First-principles data

Crystal; Space group; System; Functional; Result
AlH(CH3)2Cl* → AlH(CH3)2* + Cl*, Al/Cu-terminated θ-CuAl2(101); -; -; harmonic transition-state theory on RPBE//rev-vdW-DF2; base-10 logarithm of the per-site reverse rate constant in s⁻¹ at 300 °C and unit coverages 10.0
scandium trialuminide; Pm-3m; random substitution of aluminum by germanium, 2.9 defects per 100 lattice sites, i.e. 4% of the Al sublattice; PBEsol; "atomic RMSD from ideal lattice sites 0.03 Å; maximum principal strain relative to the perfect crystal at equal volume, in any cell, ±2 percentage points 0.3 %"